{"formula": "amorphous HfO2 with 6.7 OH per nm²", "case": "O atom (bonded to C) of intact adsorbed CO, coverage 0.84 per nm²", "xc": "HSE06 ΔSCF on r2SCAN+rVV10 geometries", "remark": "not checked against measurements; one small patch, and a learned potential made the glass; less sure, as electrons probably drifted into a level that the hole pulls down", "O 1s core-electron binding energy shift (ΔCEBE) relative to O bound to C in an isolated CO molecule [eV]": -2.27}
{"formula": "amorphous InGaZn4O7 capped with amorphous Al2O3", "case": "O atom (bonded to 1 H at 0.96 Å and 2 Al at 1.79 to 1.81 Å; bonded to the added H; 4.3 Å into the amorphous Al2O3 from the interface) at an O vacancy with added 2 H (charge +2; 1.4 Å into the amorphous Al2O3 from the interface) in a stack", "xc": "r2SCAN ΔSCF on HSE06 geometries", "remark": "atoms' shifts narrowly missed their lab check; one small model of the interface; includes a wider rearrangement of the stack", "O 1s core-level shift relative to the same atom in the defect-free structure [eV]": 2.76}
{"formula": "diamond cubic silicon", "case": "(Se(Si) + O(i)) complex, charge 0, atom: O with 2 Si at 1.61 to 1.63 Å, part of the defect", "xc": "r2SCAN ΔSCF", "remark": "such values missed their lab check; one k-point can split like atoms by about 0.3 eV", "O 1s core-level shift with respect to the oxygen interstitial in the 0 charge state [eV]": 0.35, "initial-state contribution to the O 1s core-level shift relative to interstitial O in charge state 0 [eV]": 0.38, "final-state component of the O 1s CLS (vs. O_i with q = 0) [eV]": -0.03}
{"formula": "rutile tin dioxide", "sg": "P42/mnm", "case": "(Zn(Sn) + H(i)) complex, charge -1, atom: O with 2 Sn at 2.00 to 2.01 Å and 1 Zn at 2.14 Å, 2.1 Å from the defect", "xc": "PBEsol ΔSCF on r2SCAN geometries", "remark": "such values missed their lab check", "ΔBE(O 1s) vs. defect-free bulk [eV]": -1.13}
{"formula": "Al2O3/Al0.25Ga0.75N(0001)", "case": "O atom (bonded to 3 Al at 1.70 to 2.01 Å; 2.6 Å from the defect's centre; 2.9 Å into the amorphous Al2O3 from the interface at the N face (000-1) of Al0.25Ga0.75N) at an O vacancy (charge 0; 1.1 Å into the amorphous Al2O3 from the interface at the N face (000-1) of Al0.25Ga0.75N) in a stack", "xc": "r2SCAN ΔSCF on HSE06 geometries", "remark": "atoms' shifts narrowly missed their lab check; one small model of the interface; the glass has partly ordered; atoms move off their sites", "O 1s core-electron binding energy shift (ΔCEBE), zeroed at the interior average of the amorphous Al2O3 film without the defect [eV]": -0.10}
{"formula": "InGaZnO4 in a low-density amorphous state at 4.75 g/cm³", "case": "O atom (of a hydroxyl; neighbours Zn at 2.12 Å (which has 4 O), Zn at 2.13 Å (4 O), In at 2.21 Å (6 O); H at 0.996 Å; 1.0 Å from the defect) at interstitial H (charge +1; as a hydroxyl; nearest metals Zn at 2.5 Å, In at 2.6 Å, Zn at 2.6 Å, In at 2.8 Å and In at 3.0 Å)", "xc": "LAK ΔSCF on r2SCAN geometries", "remark": "a learned potential made the glass; without the cell's charged background, about 0.2 eV higher per unit of positive charge", "O 1s core-level shift (CLS) from the mean O binding energy in the pristine film [eV]": 2.06}
{"formula": "zinc-blende GaP", "sg": "F-43m", "case": "O on P's site, charge -1, atom: O with 3 Ga at 1.93 to 2.07 Å, part of the defect", "xc": "HSE06 ΔSCF on r2SCAN geometries", "remark": "such values missed their lab check", "O 1s core-level binding energy shift relative to substitutional O on the P site in charge state +1 [eV]": -1.32}
{"formula": "amorphous phase of In-Ga-Zn-O with 1:1:2 cation stoichiometry", "case": "O atom (neighbours Zn at 1.92 Å (which has 4 O), Zn at 1.96 Å (3 O), In at 2.17 Å (5 O), In at 2.29 Å (6 O); 3.41 Å from the defect) at an O vacancy holding one H (charge -1; as H on metal; the missing O was bonded to 1 In, 1 Ga and 2 Zn; nearest metals Zn at 1.9 Å, Zn at 1.9 Å, In at 2.5 Å, Ga at 2.9 Å and In at 3.4 Å)", "xc": "HSE06 ΔSCF on r2SCAN geometries", "remark": "not checked against measurements; a learned potential made the glass; it may ionize in a larger cell; metals trap two of the electrons, and in HSE06 such forms are almost never as stable as charge +1; includes a lasting rearrangement of the glass; without the cell's charged background, about 0.2 eV higher per unit of positive charge", "O 1s core-level shift (CLS) from the mean O binding energy in the pristine film [eV]": -0.42}